According to EAM (force field), face-centered cubic Ru(311) surface (6.9 Å film) has a surface energy of 2.95 J/m^2. According to DFT-PBE, the (100) face of zirconium nickel germanide ZrNiGe<sub>2</sub> [Pmn2<sub>1</sub>] (5.9 Å film) has a surface energy of 1.23 J/m^2. At the DFT-PBE level, layered hexagonal AlN(10-10) surface (8.6 Å film) shows a surface energy of 1.84 J/m^2. According to PET-OMat-S (machine-learned potential), the (100) surface of VSnO4 [Cmmm] (13.0 Å film) has a surface energy of 0.96 J/m^2. At the revPBE level, the (001) face of titanium nickel silicide TiNiSi [P4/nmm] (18.6 Å film) (remark: doubtful: it includes the strain energy of another functional's geometry) shows a surface energy of 1.70 J/m^2. At the revPBE level, the (110) surface of rock-salt PbTe [Fm-3m] (9.1 Å film) (remark: doubtful: it includes the strain energy of another functional's geometry) shows a surface energy of 0.13 J/m^2. At the optB88-vdW level, the (110) face of magnesium iridium silicide MgIr<sub>2</sub>Si [Fm-3m] (4.2 Å film) (remark: doubtful: it includes the strain energy of another functional's geometry) shows a surface energy of 1.37 J/m^2. According to revPBE+D3(BJ), the (10-10) surface of In [P63/mmc] (8.7 Å film) has a surface energy of 0.65 J/m^2. In the lab, In (phase not stated) shows a mean surface energy of 0.674 J/m² (high temperature, printed temperature unit doubtful). At the PET-MAD-S 1.6 (machine-learned potential) level, AgGaNBr(11-20) surface [R3m] (10.0 Å film) shows a surface energy of 0.28 J/m^2. According to PET-MAD-S 1.6 (machine-learned potential), Tl<sub>3</sub>AsSe<sub>3</sub>(11-20) surface [R3m] (4.9 Å film) has a surface energy of 0.21 J/m^2. At the revPBE level, the (111) face of calcium chloride CaCl<sub>2</sub> [Fm-3m] (7.6 Å film) (remark: doubtful: it includes the strain energy of another functional's geometry) shows a surface energy of -0.01 J/m^2. At the DFT-PBE level, the (110) surface of cubic BAs [F-43m] (20.4 Å film) shows a surface energy of 1.47 J/m^2. At the DFT (LDA) level, the (110) face of stishovite (SiO<sub>2</sub>) [P4<sub>2</sub>/mnm] (5.9 Å film) (remark: doubtful: it includes the strain energy of another functional's geometry) shows a surface energy of 1.59 J/m^2. As measured, SiO2 (phase not stated) has a mean surface energy of 0.287 J/m². According to DFT-PBE, the (110) surface of PbGe [F-43m] (13.7 Å film) has a surface energy of 0.51 J/m^2. According to SevenNet-l3i5+D3(BJ) (machine-learned potential), the (11-20) surface of Zn4SSe3 [R3m] (7.9 Å film) has a surface energy of 0.61 J/m^2. According to DFT-PBE, rocksalt HfC(110) surface (9.9 Å film) has a surface energy of 3.56 J/m^2. When HfC (phase not stated) is measured, the mean surface energy is 2.13 J/m² (1723 K, multiphase equilibrium). At the DFT (LDA) level, the (001) face of molybdenum iron boride MoFe<sub>2</sub>B<sub>4</sub> [Immm] (18.8 Å film) (remark: doubtful: it includes the strain energy of another functional's geometry) shows a surface energy of 3.18 J/m^2. At the DFT-PBE level, hexagonal InN(11-20) surface (5.3 Å film) shows a surface energy of 1.31 J/m^2. According to DFT-r2SCAN, the (110) surface of B2 RuTi [Pm-3m] (10.9 Å film) (remark: doubtful: it includes the strain energy of another functional's geometry) has a surface energy of 2.79 J/m^2. At the DFT-PBEsol level, the (101) face of tantalum silicide Ta<sub>2</sub>Si [I4/mcm] (7.8 Å film) shows a surface energy of 2.85 J/m^2. According to DFT-r2SCAN, the (100) face of strontium silver nickel arsenide SrAgNiAs<sub>2</sub> [I-4m2] (8.5 Å film) (remark: doubtful: it includes the strain energy of another functional's geometry) has a surface energy of 0.74 J/m^2. According to DFT-PBEsol, ordered Hf<sub>0.5</sub>Ti<sub>0.5</sub>O<sub>2</sub>(100) surface [P-42<sub>1</sub>m] (4.7 Å film) has a surface energy of 1.01 J/m^2. At the DFT-PBE level, the (100) face of strontium scandium hafnium germanide SrSc<sub>2</sub>HfGe<sub>2</sub> [I4mm] (8.5 Å film) shows a surface energy of 0.83 J/m^2. At the DFT-PBE level, CuAsN<sub>2</sub>(110) surface [I-42d] (6.4 Å film) (remark: doubtful: it includes the strain energy of another functional's geometry) shows a surface energy of 0.59 J/m^2. According to DFT-PBEsol, the (001) surface of PdAu2 [I4/mmm] (5.9 Å film) (remark: doubtful: it includes the strain energy of another functional's geometry) has a surface energy of 1.30 J/m^2. At the PBE+D3(BJ) level, InGaSbAs(11-20) surface [R3m] (4.4 Å film) (remark: doubtful: it includes the strain energy of another functional's geometry) shows a surface energy of 0.44 J/m^2. According to RPBE, B1 HfN(001) surface (20.4 Å film) (remark: doubtful: it includes the strain energy of another functional's geometry) has a surface energy of 1.21 J/m^2. According to DFT-PBEsol, the (10-10) face of gallium scandium nitride GaSc<sub>2</sub>N<sub>3</sub> [P-3m1] (10.9 Å film) (remark: doubtful: it includes the strain energy of another functional's geometry) has a surface energy of 2.78 J/m^2. According to DFT-PBE, the (010) face of tungsten molybdenum silicide W<sub>2</sub>MoSi<sub>6</sub> [Fmmm] (7.9 Å film) has a surface energy of 2.38 J/m^2. At the DFT-r2SCAN level, intermetallic W<sub>5</sub>Mo<sub>2</sub>(100) surface [Fmmm] (4.8 Å film) (remark: doubtful: it includes the strain energy of another functional's geometry) shows a surface energy of 4.04 J/m^2. At the DFT-PBE level, ordered GeS<sub>0.5</sub>Te<sub>0.5</sub>(11-20) surface [R3m] (6.0 Å film) (remark: doubtful: it includes the strain energy of another functional's geometry) shows a surface energy of 0.27 J/m^2. At the DFT-PBE level, vacancy-ordered double perovskite Cs<sub>2</sub>PbCl<sub>6</sub>(110) surface [Fm-3m] (3.8 Å film) shows a surface energy of 0.09 J/m^2.